Q: What does HSE06 on r²SCAN geometries give for Ni_i at the As core of the Lomer edge dislocation in GaAs (gallium monoarsenide) in F-43m, #216 (Burgers vector 1/2⟨110⟩, line along ⟨110⟩, glide plane (001), core structure: 5/7 ring, one defect per 16.0 Å of line) (remark: the same calculation in r2SCAN missed its lab check in Si; the crystal between the cell's cores is strongly sheared)?
A: The defect–dislocation interaction energy, attraction counted as positive, Fermi energy 0.28 eV above the valence band edge is 0.24 eV and the defect–dislocation interaction energy, attraction counted as positive, Fermi energy 0.69 eV above the valence band edge is 0.56 eV.